[HSE06 on r2SCAN geometries] HfO₂(-111) (monoclinic), bare then modified, O ⟶ 2 F at 10.7 nm⁻², recoil ejection of HfF5 from the surface, HfF₅ kicked as a unit along the outward surface normal, shared ligands included, bound by 2 Hf-F and 3 F-Hf bonds, Hf 1.89 Å below the topmost atom, 1.31 nm² supercell, T = 0 K (remark: not checked against measurements): ΔE for removal of neutral HfF₅ to infinity (all atoms frozen) = 13.95 eV